Simulation summary

the reaction MoCp(CO)2(NO)* → Mo(cyclo[CCHCHCHCH])(CO)2(NO)* + H* on Mo(321) precovered with 10.8 H per nm² (A = 1.67 nm²) was studied in rev-vdW-DF2 (remark: this method missed its lab check on clean surfaces' barriers), where its saddle-point energy with respect to the gaseous reactant equals -3.31 eV and its transition-state destabilization relative to the clean surface, both energies referenced to the gas (positive = less stable) equals 1.83 eV.